First-principles data

Formula; System; Functional; Remark; Result
rutile SnO2; Ti substitutional on Sn (Ti_{Sn}), direction-averaged, at a neutral defect density of 1e20 cm^-3; r²SCAN + T-matrix and Boltzmann transport; this method missed its lab check; "κL at 200 K 67.8 W m⁻¹ K⁻¹; κL at 400 K 30.6 W m⁻¹ K⁻¹; κL at 600 K 19.7 W m⁻¹ K⁻¹"
gas-phase silylation Rh(acac)3 + SiH4 → Rh(SiH3)(acac)2 + Hacac; Hacac: acetylacetone (enol), acac: acetylacetonate; transition-state theory with Eckart tunneling on r²SCAN-D4//ωB97X-D3(BJ); "not checked against measurements; part of the path wasn't followed, so the barrier may be higher"; "log₁₀ of the rate coefficient in cm³ molecule⁻¹ s⁻¹ at 100 °C in the high-pressure limit -27.2; log₁₀ of the rate coefficient in cm³ molecule⁻¹ s⁻¹ at 200 °C in the high-pressure limit -24.1; log₁₀ of the rate coefficient in cm³ molecule⁻¹ s⁻¹ at 300 °C in the high-pressure limit -22.1; log₁₀ of the rate coefficient in cm³ molecule⁻¹ s⁻¹ at 400 °C in the high-pressure limit -20.6"
gas-phase ligand exchange Ru(EtCp)2 + AlCl3 → Ru(EtCp)Cl + Al(EtCp)Cl2; -; PW6B95-D3(BJ)//ωB97X-D3(BJ); not checked against measurements; molar reaction enthalpy ΔrH at T = 298 K 226.9 kJ/mol
amorphous phase of In-Ga-Zn-O with 4:1:1 cation stoichiometry; "In atom (bonded to 6 O; 3.97 Å from the defect) at an O vacancy holding two H (charge 0; as two H on metals; the missing O was bonded to 3 In and 1 Ga; nearest metals In at 2.2 Å, In at 2.2 Å, In at 2.2 Å, Ga at 2.3 Å and In at 3.1 Å)"; HSE06 on r²SCAN geometries; "such values missed their lab check, which had only other elements; a learned potential made the glass; the sign means little, as η is near 1"; ¹¹⁵In C_Q 326 MHz
gas-phase reaction LaCl2Br → LaCl2 + Br; -; CCSD(T)//PBE0-D3(BJ); not checked against measurements; bond dissociation enthalpy at 298 K 449.4 kJ/mol
a-SiO2 (4.1 OH/nm²); "reaction O-H* + HfCp(NMe2)3 → O-Hf(C5H5)(NMe2)2* + HNMe2 (HfCp(NMe2)3 = (cyclopentadienyl)tris(dimethylamido)hafnium) at a full inhibitor layer of acetic acid (bound by AcOH + OH* → C2H3O2* + H2O; 3.4 per nm²), supercell area of 1.45 nm²"; r²SCAN+rVV10; "an unconfirmed saddle; one patch of a glass that a learned potential made; the slab has a lower form"; "transition-state H–N distance (reacting atoms) 1.02 Å; transition-state Hf–O distance (reacting atoms) 2.79 Å; transition-state O–H distance (reacting atoms) 2.05 Å; transition-state Hf–N distance (reacting atoms) 2.51 Å"
gas-phase reaction AlH(CH3)Cl → Al(CH3) + HCl; -; ωB97M-V//PBE0-D3(BJ); this method missed its lab check on main-group barriers; enthalpy barrier at 298 K for one step 297.7 kJ/mol
a-Al2O3 (7.2 OH/nm²); "reaction [C6H6N]* + Ru(tmm)(CO)3 → [C6H6N]Ru(tmm)(CO)2* + CO (Ru(tmm)(CO)3 = tricarbonyl(trimethylenemethane)ruthenium) at a full inhibitor layer of aniline (bound by aniline + OH* → C6H6N* + H2O; 4.5 per nm²), supercell area of 1.11 nm²"; optB88-vdW//r²SCAN+rVV10; "not checked against measurements; from a constrained structure, not a true saddle; one patch of a glass that a learned potential made; the slab has a lower form"; "transition-state energy relative to the separated reactants 6.45 eV; barrier height measured from the adsorbed state 7.07 eV"